the reaction Ru(cyclo[CH2CHCHCHCHCH])(CO)3* → Ru(CO)3* + cyclo[CH2CHCHCHCHCH]* on Ru(10-11) by harmonic transition-state theory on optB88-vdW//rev-vdW-DF2 (remark: the same calculation in rev-vdW-DF2 missed its lab check on barriers; the barrier may be too low, as DFT didn't follow the whole path) -> lg(k_fwd/s⁻¹) at 200 °C 12.5, lg(k_fwd/s⁻¹) at 300 °C 12.7, lg(k_fwd/s⁻¹) at 400 °C 12.9
the reaction CO2* → CO* + O* on Rh(111) precovered with 6.0 CO per nm², 1.01 nm² cell by harmonic transition-state theory on rev-vdW-DF2 (remark: this method missed its lab check on clean surfaces' barriers) -> lg(k_fwd/s⁻¹) at 200 °C 2.7, lg(k_fwd/s⁻¹) at 300 °C 4.2, lg(k_fwd/s⁻¹) at 400 °C 5.3, log10 k_b (s⁻¹ per site, unit coverages) at 300 °C 2.7, log10(s_r) at 300 °C, with s_r the reactive sticking coefficient without blocking by the layer -7.6